compound & space group & system & theory & remark & result \\
\hline
monoclinic LaZn$_{3}$In & C2/m & substitutional Cd impurity at the Zn site (Cd$_{Zn}$) (4-fold site), 1 in 18 & DFT-PBEsol & - & substitution energy 0.04 eV \\
rhombohedral Cd$_{2}$Zn$_{3}$S$_{2}$Se$_{3}$ & R3m & (11-20) facet, 4.0 Å film & DFT (r2SCAN) & - & computed energy band gap 2.68 eV \\
trigonal MgCdZn$_{2}$S$_{4}$ & P3m1 & substitutional Al impurity at the Cd site (Al$_{Cd}$), 1 in 4 & PET-OMAD-S (machine-learned potential) & - & substitution energy -0.63 eV \\
monoclinic Ga$_{3}$AlN$_{3}$P & Pm & substitutional Zn impurity at the Ga site (Zn$_{Ga}$) (site 1 of 3), 1 in 12 & DFT (r2SCAN) & - & substitution energy 0.64 eV \\
monoclinic Ba$_{10}$Sr$_{5}$O$_{14}$Br & C2 & - & MS0 & - & computed largest energy gap near the Fermi level 2.699 eV; computed E$_{gap}$ (HOMO-LUMO) 0.000 eV \\
K2IrCl2Br4 & C2/m & (001) surface, 11.7 Å film & hybrid DFT (HSE06) & - & maximum local spin moment 0.671 μ_B \\
monoclinic Pt$_{5}$Se$_{2}$S$_{2}$ & Pc & - & r²SCAN+SOC & - & DOS near E$_{F}$ (about ±0.4 eV) 0.296 states/eV per atom \\
tetragonal ZnV$_{2}$O$_{4}$ & I4$_{1}$/amd & substitutional Ga impurity at the vanadium site (Ga$_{V}$), 1 in 8 & DFT-PBEsol & - & substitution energy 1.13 eV \\
orthorhombic In$_{3}$GaAs$_{2}$Sb$_{2}$ & Pmm2 & - & hybrid DFT (HSE06) & - & computed E$_{gap}$ (HOMO-LUMO) 0.064 eV \\
Ti4CSb2 & I4/mmm & (001) surface, 14.0 Å film & hybrid DFT (HSE06) & - & E$_{vac}$ − E$_{F}$ 3.75 eV \\
orthorhombic La$_{2}$Ir$_{2}$Ni & Immm & - & hybrid DFT (HSE06) & doubtful: it includes the strain energy of another functional's geometry & formation energy per atom -0.62 eV atom⁻¹ \\
V2TaNbO8 & Immm & neutral V vacancy, 36-atom cell & hybrid DFT (HSE06) & - & DOS near E$_{F}$ (about ±0.4 eV) 0.038 states/eV per atom; spin polarization ratio near the Fermi energy 99.95 %; total spin moment m$_{s}$ of the cell 7 μ_B; maximum local spin moment 1.619 μ_B \\